Ni7V in Fm-3m (biaxial ε_∥ = +2%, (001) plane) was studied in LDA (remark: doubtful), where its strain-induced change in total energy equals 6.653 meV per atom and its mean in-plane stress (negative in compression) equals 4.961 GPa.
Within r2SCAN+D3(BJ), CO2-III in Cmce (+2.25% biaxial strain in the (010) plane, other dimensions held) is found to have a strain-induced change in total energy of 0.907 meV per atom and a mean in-plane stress (negative in compression) of 0.429 GPa.
Within PET-OMat-S (machine-learned potential), ordered Al0.75Ga0.25O in C2 (+2% biaxial strain in (001), no Poisson relaxation) is found to have a strain-induced change in total energy of 9.428 meV per atom and a mean in-plane stress (negative in compression) of 5.390 GPa.
MoCr6Nb in P4/mmm (applied [100]–[001] shear of +2.25%) was studied in PET-OMat-S (machine-learned potential), where its strain-induced change in total energy equals 1.604 meV per atom and its shear stress component equals 1.744 GPa.
Bi4RuBr2 in I4/m (biaxial ε_∥ = +3%, (110) plane) was studied in PET-OMat-S+D3(BJ) (machine-learned potential) (remark: doubtful: the cells may differ in a second way, such as a distortion that only some of them made, so their differences needn't come from the stated change), where its strain-induced change in total energy equals -0.201 meV per atom and its mean in-plane stress (negative in compression) equals 0.241 GPa.
W5Cr2 in C2/m (biaxial ε_∥ = -2.4%, (010) plane) was studied in SevenNet-l3i5 (machine-learned potential), where its strain-induced change in total energy equals 9.579 meV per atom and its mean in-plane stress (negative in compression) equals -4.361 GPa.
Within PET-OMAD-S (machine-learned potential), Mg6TiO8 in Fm-3m (-1% uniaxial strain along [001]) is found to have a strain-induced change in total energy of 0.660 meV per atom and an applied uniaxial stress (σ > 0 for tension) of -2.134 GPa.
Within PET-OMAD-S+D3(BJ) (machine-learned potential), Al2Ca2Te5 in P-3m1 (biaxial ε_∥ = +0.8%, (0001) plane) is found to have a strain-induced change in total energy of 0.846 meV per atom and a mean in-plane stress (negative in compression) of 0.546 GPa.
Within PET-OMAD-S (machine-learned potential), ordered SnS0.2Se0.6Te0.2 in I4mm ([001] axis strained uniaxially by +2%) is found to have a strain-induced change in total energy of 2.389 meV per atom and an applied uniaxial stress (σ > 0 for tension) of 1.324 GPa.
In2Ga3As2Bi3 in Imm2 (+1.5% biaxial strain in the (001) plane) was studied in SevenNet-0 (machine-learned potential), where its strain-induced change in total energy equals 1.816 meV per atom and its mean in-plane stress (negative in compression) equals 0.607 GPa.
MgPbSSe in P-6m2 (+0.8% biaxial strain in the (0001) plane) was studied in LDA, where its strain-induced change in total energy equals 0.833 meV per atom and its mean in-plane stress (negative in compression) equals 0.877 GPa.
Within SevenNet-l3i5 (machine-learned potential), ZnLiKO2 in C2/m ([001] axis strained uniaxially by +2.4%) is found to have a strain-induced change in total energy of 2.190 meV per atom and an applied uniaxial stress (σ > 0 for tension) of 2.161 GPa.
Within PET-OMAD-S (machine-learned potential), magnesium metagermanate ilmenite ([1-100] axis strained uniaxially by -1.5%) is found to have a strain-induced change in total energy of 1.963 meV per atom and an applied uniaxial stress (σ > 0 for tension) of -4.299 GPa.
Within LDA, NiPd2CoFe4 in I4/mmm (biaxial ε_∥ = +2.4%, (001) plane) is found to have a strain-induced change in total energy of 9.570 meV per atom and a mean in-plane stress (negative in compression) of 5.432 GPa.
ordered Hg0.6Zn0.4S in R3m (biaxial ε_∥ = -1%, (11-20) plane) was studied in MACE-MPA-0+D3(BJ) (machine-learned potential), where its strain-induced change in total energy equals 1.393 meV per atom and its mean in-plane stress (negative in compression) equals -0.957 GPa.
WZ indium phosphide (biaxial ε_∥ = -2.4%, (10-10) plane) was studied in Vashishta (force field), where its strain-induced change in total energy equals 10.15 meV per atom and its mean in-plane stress (negative in compression) equals -2.553 GPa.
rock-salt cobalt(II) oxide (biaxial ε_∥ = -0.8%, (110) plane) was studied in rigid-ion Morse (force field) (remark: not the ground state), where its strain-induced change in total energy equals 1.257 meV per atom and its mean in-plane stress (negative in compression) equals -2.662 GPa.
Within MACE-MPA-0 (machine-learned potential), Pt4TiZr2Si4 in Immm ([010] axis strained uniaxially by +2.4%) is found to have a strain-induced change in total energy of 5.793 meV per atom and an applied uniaxial stress (σ > 0 for tension) of 4.613 GPa.
Within rVV10, C14H4S12 in P21 (-2.4% [100] uniaxial strain, lateral dimensions fixed) (remark: doubtful: the cell isn't fully relaxed) is found to have a strain-induced change in total energy of 0.988 meV per atom and an applied uniaxial stress (σ > 0 for tension) of -0.889 GPa.
Cu2SrO2 in I41/amd (biaxial ε_∥ = +0.5%, (110) plane) was studied in rigid-ion Morse (force field) (remark: doubtful: it relaxed to a cell whose proportions differ from the given one's by over 8%), where its strain-induced change in total energy equals 0.275 meV per atom and its mean in-plane stress (negative in compression) equals 0.640 GPa.
CoRuSi in P4/nmm (biaxial ε_∥ = +3%, (001) plane) was studied in PBEsol (remark: doubtful), where its strain-induced change in total energy equals 22.10 meV per atom.
HfTiMo2N2 in Pm (+2.25% shear strain between [001] and [010]) was studied in MACE-MPA-0 (machine-learned potential), where its strain-induced change in total energy equals 1.763 meV per atom and its shear stress component equals 1.970 GPa.
Within PET-OMat-S (machine-learned potential), Ga7P4Sb3 in R3m (-1.5% biaxial strain in the (11-20) plane) is found to have a strain-induced change in total energy of 4.335 meV per atom and a mean in-plane stress (negative in compression) of -1.898 GPa.
KCN5O2 in Cc (biaxial ε_∥ = -1%, (001) plane) was studied in PBEsol, where its strain-induced change in total energy equals 0.388 meV per atom and its mean in-plane stress (negative in compression) equals -0.221 GPa.